At the DD-PBE0 on HSE06 geometries level, a Pb-on-Zr substitution (Pb_Zr) in monoclinic ZrO2 (charge -1, spin 1/2, about C1 symmetry, nucleus: Pb with 7 O at 2.17 to 2.48 Å, part of the defect and with the most spin) (remark: this charge is never the stable one; the isotropic part lacks core polarization) shows an isotropic ²⁰⁷Pb hyperfine coupling a of 41927 MHz and a b for ²⁰⁷Pb (A∥ = a + 2b) of 22.2 MHz.